crystal; system; method; remark; isotropic hyperfine parameter a(⁶⁹Ga) [MHz]; b(⁶⁹Ga) (axial hf term, A∥ = a + 2b) [MHz]
gallium nitride; Be–Fe defect pair (Be_Ga–Fe_Ga), charge 0, spin 3, about C1 symmetry, nucleus: Ga with 4 N at 1.94 to 1.96 Å, 3.22 Å from the atom with the most spin; HSE06 hybrid DFT; "a state with opposed spins is lower; not HSE06's ground state; the isotropic part lacks core polarization"; 5.80; 0.82